With SevenNet-l3i5 (machine-learned potential), we obtain for Al$_2$PdAg (space group Fm-3m) a C$_{11}$ of 126.5 GPa, a C$_{12}$ of 134.3 GPa and a C$_{44}$ of 30.52 GPa.

Calculations on Ti6ZnSi (space group P-6m2) with PET-OMat-S (machine-learned potential) yield a C$_{11}$ of 105.6 GPa, a C$_{12}$ of 186.3 GPa, a C$_{13}$ of 94.01 GPa, a C$_{33}$ of 223.4 GPa and a C$_{44}$ of 64.11 GPa.

Calculations on Au$_5$Si (space group P-62m) with PET-OMat-S (machine-learned potential) yield a C$_{11}$ of 145.1 GPa, a C$_{12}$ of 145.2 GPa, a C$_{13}$ of 116.2 GPa, a C$_{33}$ of 138.3 GPa and a C$_{44}$ of -17.66 GPa.

With GGA-PBEsol, we obtain for SnZnCuRu (space group F-43m) (remark: doubtful: differences from other cells or methods may come from unequal k-meshes, smearings or other settings) a C$_{11}$ of 157.9 GPa, a C$_{12}$ of 160.7 GPa and a C$_{44}$ of 66.67 GPa.

With MACE-MPA-0 (machine-learned potential), we obtain for Nb$_4$B$_2$SnO (space group P-6m2) a C$_{11}$ of 264.9 GPa, a C$_{12}$ of 125.8 GPa, a C$_{13}$ of 140.2 GPa, a C$_{33}$ of 283.2 GPa and a C$_{44}$ of -10.48 GPa.

Calculations on Ni$_3$Nb (space group Pm-3n) with GGA-PBEsol (remark: doubtful: the cell is unstable against strain in DFT) yield a C$_{11}$ of 402.7 GPa, a C$_{12}$ of 138.1 GPa and a C$_{44}$ of -34.28 GPa.

With PET-OMAD-S (machine-learned potential), we obtain for RhY$_2$Si$_2$ (space group P4/mbm) (remark: doubtful: the cell is unstable against strain in DFT) a C$_{11}$ of 53.86 GPa, a C$_{12}$ of 206.6 GPa, a C$_{13}$ of 73.34 GPa, a C$_{33}$ of 187.0 GPa and a C$_{44}$ of 82.94 GPa.

Calculations on RuW$_3$N$_4$ (space group P-3m1) with PET-MAD-S 1.6 (machine-learned potential) (remark: doubtful: the cell is unstable against strain in DFT) yield a C$_{11}$ of 484.5 GPa, a C$_{12}$ of 203.6 GPa, a C$_{13}$ of 188.4 GPa, a C$_{33}$ of 416.3 GPa and a C$_{44}$ of -93.26 GPa.

With r2SCAN meta-GGA, we obtain for La3Sn2Ga (space group P-3m1) (remark: doubtful: the cell is unstable against strain in DFT) a C$_{11}$ of 57.13 GPa, a C$_{12}$ of 66.17 GPa, a C$_{13}$ of 37.01 GPa, a C$_{33}$ of 90.39 GPa and a C$_{44}$ of -8.47 GPa.

Calculations on HfRhPdSn (space group F-43m) with SevenNet-0 (machine-learned potential) yield a C$_{11}$ of 128.8 GPa, a C$_{12}$ of 162.9 GPa and a C$_{44}$ of 30.52 GPa.

Calculations on BiNa$_2$IO$_6$ (space group Fm-3m) with GGA-PBEsol (remark: doubtful: the cell is unstable against strain in DFT) yield a C$_{11}$ of 264.8 GPa, a C$_{12}$ of 45.66 GPa and a C$_{44}$ of -102.2 GPa.

With MACE-MPA-0+D3(BJ) (machine-learned potential), we obtain for ZnPdCe$_2$O$_6$ (space group R-3) (remark: doubtful: the cell is unstable against strain in DFT) a C$_{11}$ of 129.3 GPa, a C$_{12}$ of 171.6 GPa, a C$_{13}$ of 25.75 GPa, a C$_{33}$ of 92.44 GPa and a C$_{44}$ of 2.70 GPa.

With PET-OMat-S (machine-learned potential), we obtain for Ni$_2$CdSi$_2$ (space group I4/mmm) a C$_{11}$ of 154.3 GPa, a C$_{12}$ of 85.47 GPa, a C$_{13}$ of 108.5 GPa, a C$_{33}$ of 189.6 GPa and a C$_{44}$ of -8.36 GPa.

With r2SCAN meta-GGA, we obtain for SnCoIn$_2$ (space group P6$_3$/mmc) (remark: doubtful: the cell is unstable against strain in DFT) a C$_{11}$ of 24.91 GPa, a C$_{12}$ of 157.8 GPa, a C$_{13}$ of 55.22 GPa, a C$_{33}$ of 74.14 GPa and a C$_{44}$ of 3.85 GPa.

With PET-MAD-S 1.6 (machine-learned potential), we obtain for Ti2TaNbGe2 (space group P-4m2) (remark: doubtful: the cell is unstable against strain in DFT) a C$_{11}$ of 148.2 GPa, a C$_{12}$ of 188.6 GPa, a C$_{13}$ of 62.92 GPa, a C$_{33}$ of 320.4 GPa and a C$_{44}$ of 56.93 GPa.

Calculations on KGeO$_3$ (space group P4mm) with GGA-PBEsol (remark: doubtful: the cell is unstable against strain in DFT) yield a C$_{11}$ of 153.2 GPa, a C$_{12}$ of 95.22 GPa, a C$_{13}$ of 38.42 GPa, a C$_{33}$ of 80.81 GPa and a C$_{44}$ of 28.30 GPa.